TiV5 in Cmmm, (100) surface, 6.4 Å film by GGA-PBEsol => work function 4.87 eV